Calculated properties

Crystal	Space group	Case	Theory	Remark	Result
CaNb2O4	Pbcm	-	r2SCAN	-	formation energy -2.93 eV/atom
Hg3InAs3Se9	I222	-	r2SCAN+rVV10	-	formation energy -0.23 eV/atom
CsSrSb	P4/nmm	-	r2SCAN+rVV10	-	ρ_calc 4.01 g/cc; energy relative to competing phases -49 meV atom⁻¹; E_coh 2.83 eV/atom
AcI3	P-31m	spin-paired calculation	r2SCAN+rVV10	-	calculated smallest valence-to-conduction band separation at the same k-point 3.70 eV
Ti8C2N5	P41212	-	r2SCAN	-	shear modulus μ 175 GPa; Young modulus 425 GPa
La4NiO8	Cmmm	-	r2SCAN+U	-	ρ_calc 6.87 g/cc; energy relative to competing phases 81 meV atom⁻¹
(0001) PdPt3Pb4 surface	P-62m	-	r2SCAN	-	surface energy 0.38 J m⁻²
LuV2O6	P-1	-	r2SCAN+U	-	K_0 110 GPa
Ca12Ga8Al3Si12AsN36	P1	-	HSE06	-	calculated smallest valence-to-conduction band separation at the same k-point 2.97 eV; calculated energy gap including spin-orbit interaction 2.90 eV
Ta2Nb3Ni17TlSb2	P4/mmm	-	r2SCAN	-	formation energy -0.26 eV/atom
LiZn6IO4F12	Pmmm	-	r2SCAN	-	r2SCAN high-frequency relative permittivity 2.79
Ti2Ge2N	P63/mmc	-	PBEsol	-	calculated energy band gap 0.00 eV
Ba2NiHfO6	P-3m1	-	r2SCAN+U	-	K_0 75 GPa
Ba4Ga8Ge15	I-42m	(211) surface	r2SCAN	may be polar	surface energy 0.94 J m⁻²
(010) CsBiMo2O8 surface	Pccm	-	r2SCAN	may be polar	surface energy 0.97 J m⁻²
GaAsO4	P21/c	-	r2SCAN+rVV10	-	net magnetic moment μ 0.00 μB per atom